DFT results

According to HISS, Be substituting for Al in MnAl [Pm-3m] (1 in 16) has a DOS within ~0.4 eV of EF of 0.258 states/eV per atom, a spin polarisation near the Fermi level of -49.70 %, a net spin magnetization integrated over the cell of 60.64 Bohr magnetons and a largest local spin magnetic moment μ_spin of 4.083 Bohr magnetons.
At the r2SCAN level, N_C (next to 4 Si) in orthorhombic SnSi5C6 [C222] (site fraction 1/12) shows a substitutional energy of -0.10 eV.
At the optB88-vdW level, Si_B (site 2 of 2) in monoclinic InB4Sb5 [Cm] (site fraction 1/12) shows a DOS within ~0.4 eV of EF of 0.185 states/eV per atom.
At the PBEsol level, monoclinic Sn2GeSi2 (001) [C2/m] (H-terminated 11.5 Å slab) shows an electron affinity (EA) of 3.99 eV.
At the PBEsol+SOC level, P_O (6-fold site) in cubic Ca6SnO8 [Fm-3m] (site fraction 1/16) shows a net spin magnetization integrated over the cell of 0.998 Bohr magnetons, a largest local spin magnetic moment μ_spin of 0.307 Bohr magnetons and a magnitude of the largest atomic orbital magnetic moment of 0.009 Bohr magnetons.
According to PBEsol, a film with its surfaces parallel to the (101) planes of HfPt2 (~13 Å thick ({301} of the parent tetragonal lattice)) has a WF of 4.91 eV.
According to LDA, hexagonal hafnium diboride (11-20) (7.8 Å slab) has a DOS within ~0.2 eV of EF of 0.455 states/eV per atom.
At the PBEsol level, neutral V_Rh in tetragonal TiRhCoIn [I-4m2] (32-site supercell, all Δμ = 0 relative to the elemental phases) shows a ΔEf of 1.15 eV.
According to r2SCAN, Hf2Ru6C [Fm-3m] has a formation energy of -0.38 eV per atom.
At the HSE06 level, tetragonal CaBi (110) [P4/mmm] (10.5 Å slab) shows a WF of 3.42 eV.
According to r2SCAN, rhombohedral Pt2PdNi4 [R3m] has an a-axis length of 2.668 Å and a lattice parameter c of 44.28 Å.
At the PET-OMat-S (machine-learned potential) level, trigonal Zr2N (10-10) [P-3m1] (5.6 Å slab) shows a surface energy σ of 1.84 J m-2.